When Ce1 Li2 Se4 Tm1 (P2/m) is calculated with r²SCAN, the electron density-of-states effective mass is 0.53 m₀, the CB effective density of states at 300 K is 9.8e+18 cm^-3, the gap to the next-higher conduction band in the same spin channel is 0.08 eV, the energy of the opposite-spin conduction band minimum above the CBM is 0.11 eV, the hole effective mass is 47 m₀ and the valence-band density-of-states effective mass is 14 m₀.